Calculated properties

## Au3Rb2KCs3F3 (space group Cm, #8)
LDA results
remark: doubtful: it includes the strain energy of another functional's geometry
formation energy from the elements: -1.43 eV/atom

## magnesium cadmium mercury telluride MgCd2Hg2Te5 (space group R3m, #160), (0001) in-plane biaxial strain of +2%
B3LYP results
remark: doubtful: the k-mesh, or the interpolation on it, may be too coarse
theoretical Eg (direct): 0.813 eV

## chalcopyrite SnMgAs2
PBEsol results
formation energy from the elements: -0.27 eV/atom

## lithium iron fluoride LiFeF4 (space group Cmmm, #65)
r2SCAN results
remark: doubtful
harmonic average of the effective mass of holes over crystal directions: 1.970 m0

## In2Cu2Co2TiZr (space group P-4m2, #115), (110) in-plane biaxial strain of +0.8%
HSE06 results
mean density of states in a window of roughly ±0.2 eV centred on EF: 0.691 states/eV per atom
elastic strain energy: 0.793 meV atom⁻¹
average in-plane stress (tensile positive): 1.085 GPa

## intermetallic MgScRh (space group I4mm, #107)
LDA results
remark: doubtful
mean density of states in a window of roughly ±0.2 eV centred on EF: 0.292 states/eV per atom
mean Fermi speed: 2.675 10⁵ m/s

## MnTlSn (space group I4mm)
HSE06 results
remark: doubtful: it relaxed to a cell whose proportions differ from the given one's by over 8%
lowest optical phonon frequency at Γ (imaginary shown as negative): 33.22 cm^-1

## intermetallic NbRu (space group P4/nmm, #129)
r2SCAN results
theoretical VBM–CBM gap: 0.00 eV

## InGa6P5As2 (space group R3m), -2.25% uniaxial strain along [11-20], other dimensions held
PBEsol results
elastic strain energy: 5.083 meV atom⁻¹
stress along the uniaxial loading direction (positive for tension): -3.429 GPa

## calcium palladium gallium germanide CaPdGaGe (space group R3m, #160)
PET-MAD-S 1.6 (machine-learned potential) results
formation energy from the elements: -0.63 eV/atom

## ZrWSi (space group Fmmm)
PBEsol results
formation energy from the elements: -0.50 eV/atom

## HgCd4S4Se (space group R3m, #160)
WC results
CBM effective mass: 0.07 m0